First-principles data

At the GAM level, CdPb4Se2Te3 [R3m] (remark: doubtful: the k-points may have missed a band edge, or a crossing of bands) shows a calculated band gap of 1.08 eV.